Simulation summary

Calculations on Zn2YSi2 in C2/m with PBEsol yield a mean distance between the zinc site and the 8 closest atoms of 2.649 angstrom.